{"compound": "AlWO4", "space_group": "C2/m", "method": "r²SCAN+U", "shear elastic modulus [GPa]": 153, "E [GPa]": 385}
{"compound": "Bi2PtZr6", "space_group": "P-62m", "method": "r²SCAN", "bulk modulus B0 [GPa]": 117}
{"compound": "GaSc3", "space_group": "P63/mmc", "method": "r²SCAN", "calculated density [g/cm³]": 4.03, "decomposition energy (negative if stable) [meV atom⁻¹]": 27, "cohesive energy (E_coh) [eV atom⁻¹]": 4.11, "DOS at the Fermi level [per eV per atom]": 0.72}
{"compound": "Pb2Na13", "space_group": "P-1", "method": "r²SCAN", "net magnetization [Bohr magnetons per atom]": 0.00}
{"compound": "A-site-ordered perovskite Mn4Cu3YO12", "method": "a test of r²SCAN+U's magnetic order (no splitting calculated)", "remark": "not an altermagnet", "average altermagnetic spin splitting (HSE06) [eV]": 0.000}
{"compound": "WZr3N6", "space_group": "Cmc21", "method": "an optimally tuned hybrid (PBE-based, with a spin-orbit correction)", "calculated band gap indirectness (E_dir − Eg) from the optimally tuned hybrid [eV]": 0.33}
{"compound": "Sb16Se21S3", "space_group": "P-1", "method": "r²SCAN+rVV10", "bulk modulus B0 [GPa]": 26}
{"compound": "CuNaO2", "space_group": "C2/m", "method": "r²SCAN", "calculated Eg [eV]": 0.86}
{"compound": "Sn8CoY4", "space_group": "Pmm2", "method": "r²SCAN", "ratio of the DOS at EF to the average DOS on the fuller side": 0.576, "average density of states on the fuller side [per eV per atom]": 0.72}
{"compound": "CsAsO3", "space_group": "Pbcm", "method": "HSE06", "net magnetization [Bohr magnetons per atom]": 0.00}
{"compound": "InCdAgS3(010) surface", "space_group": "Cc", "method": "r²SCAN+rVV10", "γ_surf [J m-2]": 0.49}
{"compound": "Sn2Be2As3P", "space_group": "C2", "method": "r²SCAN", "calculated density [g/cm³]": 4.91, "decomposition energy (negative if stable) [meV atom⁻¹]": 3, "cohesive energy (E_coh) [eV atom⁻¹]": 3.52}
{"compound": "NdSb", "space_group": "Fm-3m", "method": "r²SCAN", "bulk modulus B0 [GPa]": 60}
{"compound": "CdSc2N", "space_group": "Cmcm", "method": "r²SCAN", "E_f [eV atom⁻¹]": -1.21}
{"compound": "clinosafflorite (CoAs2)", "method": "r²SCAN", "ΔE for As(s) release [eV per As atom]": 0.42, "mass fraction released as As in the first step [%]": 71.8}
{"compound": "Fe2O5P", "space_group": "C2/c", "method": "r²SCAN+U", "bulk modulus B0 [GPa]": 166}
{"compound": "TlHf2C MAX phase", "method": "r²SCAN", "shear elastic modulus [GPa]": 93, "E [GPa]": 228}
{"compound": "Al7BN8", "space_group": "Cm", "method": "HSE06", "calculated Eg [eV]": 5.08}
{"compound": "CaFe3Ti4O12", "space_group": "Im-3", "method": "r²SCAN+U", "volume [Å3/atom]": 10.5}
{"compound": "Cu3BiS4(010) surface", "space_group": "Pmn21", "method": "r²SCAN", "γ_surf [J m-2]": 0.29}
{"compound": "AuPdO2", "space_group": "C2/m", "method": "r²SCAN+rVV10", "calculated density [g/cm³]": 10.19, "decomposition energy (negative if stable) [meV atom⁻¹]": 52, "cohesive energy (E_coh) [eV atom⁻¹]": 3.81, "DOS at the Fermi level [per eV per atom]": 0.09}
{"compound": "CuNaS2(110) surface", "space_group": "Cccm", "method": "r²SCAN", "work function Φ [eV]": 4.21}
{"compound": "Na3ScCl6", "space_group": "P21/c", "method": "r²SCAN+rVV10", "volume [Å3/atom]": 22.9}
{"compound": "perovskite UBaS3", "method": "r²SCAN", "calculated density [g/cm³]": 5.50, "decomposition energy (negative if stable) [meV atom⁻¹]": -4, "cohesive energy (E_coh) [eV atom⁻¹]": 5.41, "lab value": "density = 5.6 g/cm³ (GdFeO3 type, X-ray density, X-ray powder diffraction)"}